Mg3Ga2GeO8 [Cm], neutral O vacancy (site 8 of 8), 28-atom cell by DSH (remark: doubtful) => theoretical widest gap in the density of states around EF 2.454 eV
GaZnTi2 [P4/mmm], Pb substitutional on Ga (PbGa), 1 in 8 by vdW-DF3-opt1 => N(E) within ~0.4 eV of EF 0.877 states/eV per atom
ordered In0.75Al0.25As0.25Sb0.75 [P3m1], Sn substitutional on Al (SnAl), 1 in 4 by r²SCAN => a-axis length 4.513 Å, unit-cell parameter c 14.75 Å, ⟨d⟩ from the doped site to its 4 NNs 2.859 Å, change in average atomic volume 1.659 %
ZrFeGa [P-62m] by MACE-MPA-0 (machine-learned potential) => formation energy from the elements -0.37 eV per atom
Cd3SeTe2 [Cc], Br substitutional on Se (BrSe), 1 in 6 by r²SCAN => a-axis length 7.909 Å, unit-cell edge length b 13.69 Å, unit-cell parameter c 7.917 Å, ⟨d⟩ from the doped site to its 4 NNs 2.937 Å, change in average atomic volume 2.097 %
Ga3CoTi2(10-10) surface [P63/mmc], 8.7 Å film by r²SCAN => net magnetic moment μ 0.50 μ_B/atom
CrTi2Te4 [C2/m], (110) surface, 10.8 Å film by PBEsol => net magnetic moment μ 0.51 μ_B/atom
AgYS2, (001)-oriented film, about 12 Å thick (on the ordered crystal's own axes), with O for the outermost S by HSE06 => theoretical minimum direct energy gap 1.812 eV
Ag2SeO4(0 0 1) surface [Fddd], 15.7 Å film by HISS (remark: doubtful: it includes the strain energy of another functional's geometry) => specific surface energy 0.32 J/m^2
OsTa [C2/c] by r²SCAN => N(E) within ~0.4 eV of EF 0.565 states/eV per atom
AgPd6Pt [Fm-3m], Cd substitutional on Pd (CdPd), 1 in 24 by vdW-DF-C09 => N(E) within ~0.4 eV of EF 1.277 states/eV per atom
RuY3Ba [Pmma] by PET-MAD-S 1.6 (machine-learned potential) => modulus of rigidity (Hill average) 16.10 GPa, E_VRH 39.45 GPa, ν_VRH 0.225, longitudinal wave speed cL in a polycrystal 3.055 km/s, isotropic aggregate VS 1.820 km/s, Debye temperature ΘD from the average sound velocity 184.2 K
Li2MgZnN2 [R3m], neutral Zn-on-N antisite (next to 4 Li, 3 Mg and 1 Zn), 24-atom cell by TASK (remark: doubtful: the moment doesn't fit the electron count, so bands are partly filled on this k-mesh) => theoretical widest gap in the density of states around EF 0.771 eV, theoretical E_LUMO − E_HOMO 0.000 eV
MgPd2Ga [P63/mmc], Ge substituting for Ga, 1 in 8 by optPBE-vdW (remark: doubtful: it includes the strain energy of another functional's geometry) => substitution energy E_sub 0.33 eV
ordered Hf0.75Zr0.25S1.25Te0.75 [Pm], neutral Hf vacancy (VHf) (4-fold site), 24-atom cell, from the pure elements by r2SCAN+rVV10 (remark: doubtful: it includes the strain energy of another functional's geometry) => E_f 5.88 eV
In2Pd(0 1 0) surface [Fddd], 7.4 Å film by PET-OMAD-S (machine-learned potential) => specific surface energy 0.86 J/m^2
Sn4AuCo(10-10) surface [R-3m], 7.7 Å film by HSE06 (remark: doubtful: it includes the strain energy of another functional's geometry) => specific surface energy 0.72 J/m^2
RbC2O2 [P-1], As substitutional on C (AsC), 1 in 12 by LDA => total spin moment ms of the cell 1 μ_B, largest atomic spin magnetic moment 0.215 μ_B
PdCu3Ga3 [P63/m], (0001) surface, 4.2 Å film by r²SCAN => specific surface energy 1.04 J/m^2
Bi3TeSe3(0 1 0) surface [P21/m], 10.1 Å film by PBEsol => specific surface energy 0.31 J/m^2
ordered Ga0.25Al0.75P0.5As0.5(11-20) surface [P3m1], 7.9 Å film by LDA => EA 3.93 eV
InSc2Mg [Pmmm], neutral Sc vacancy (VSc), 32-atom cell, from the pure elements by r2SCAN+SOC (remark: doubtful: it includes the strain energy of another functional's geometry) => E_f 1.75 eV
Co6BSn2(1 1 1) surface [Fm-3m], 4.3 Å film by HSE06 => N(E) within ~0.2 eV of EF 0.201 states/eV per atom, largest atomic spin magnetic moment 1.934 μ_B
Sn4ZrS2Se8 [P3m1], neutral Sn vacancy (VSn) (site 3 of 4), 45-atom cell, from the pure elements by MACE-MPA-0+D3(BJ) (machine-learned potential) => E_f 4.10 eV